DFT results

r2SCAN predicts that Al2O3 with a Pb3La metal gate (remark: a learned potential made the glass) has a metal work function after separation from the dielectric of 3.064 eV and an ideal work of separation with unrelaxed surfaces of 1.044 J/m2.

r2SCAN predicts that crystalline MoScN2 on amorphous HfO2 with 2 O/nm² between them (remark: a learned potential made the glass) has a metal work function after separation from the dielectric of 4.813 eV and an ideal work of separation with unrelaxed surfaces of 3.906 J/m2.

r2SCAN predicts that largely disordered NiTa on amorphous Al2O3 with 7 O/nm² between them (remark: a learned potential made the glass) has a metal work function after separation from the dielectric of 4.545 eV.

r2SCAN predicts that crystalline TiZr on amorphous HfO2 with 2 O/nm² between them (remark: a learned potential made the glass) has a metal work function after separation from the dielectric of 3.664 eV and an ideal work of separation with unrelaxed surfaces of 4.126 J/m2.

r2SCAN predicts that Al2O3 with a crystalline Mo3Ti metal gate, with 2 interfacial O atoms per nm² (remark: a learned potential made the glass) has a metal work function after separation from the dielectric of 4.687 eV and an ideal work of separation with unrelaxed surfaces of 2.187 J/m2.

r2SCAN predicts that ZrO2 with a crystalline W metal gate, with 7 interfacial O atoms per nm² (remark: a learned potential made the glass) has a metal work function after separation from the dielectric of 5.654 eV and an ideal work of separation with unrelaxed surfaces of 3.057 J/m2.

r2SCAN predicts that HfO2 with a largely disordered IrPb metal gate, with 4.5 interfacial O atoms per nm² (remark: a learned potential made the glass) has a metal work function after separation from the dielectric of 4.484 eV.

r2SCAN gives ZrO2 with a largely disordered BeHf metal gate, with 4.5 interfacial O atoms per nm² (remark: a learned potential made the glass) a metal work function after separation from the dielectric of 3.689 eV.

r2SCAN gives HfO2 with a Pb3Tc metal gate (remark: a learned potential made the glass) a metal work function after separation from the dielectric of 3.907 eV and an ideal work of separation with unrelaxed surfaces of 0.263 J/m2.

r2SCAN gives ZrO2 with a crystalline TaWN2 metal gate, with 7 interfacial O atoms per nm² (remark: a learned potential made the glass) a metal work function after separation from the dielectric of 6.697 eV.

r2SCAN gives Pt3Au on amorphous HfO2 (remark: a learned potential made the glass) a metal work function after separation from the dielectric of 5.278 eV and an ideal work of separation with unrelaxed surfaces of 1.127 J/m2.

r2SCAN predicts that HfSiO4 with a Mn3Ti metal gate (remark: a learned potential made the glass) has a metal work function after separation from the dielectric of 3.573 eV and an ideal work of separation with unrelaxed surfaces of 1.927 J/m2.